First-principles data

zincblende indium arsenide, inversion: 0.41, field: 1.5 by Kwant -> tunnel current density 3966.1 kA/cm²
cubic gallium antimonide, inversion: 0.86, field: 1.5 by Kwant -> tunnel current density 105.8 kA/cm²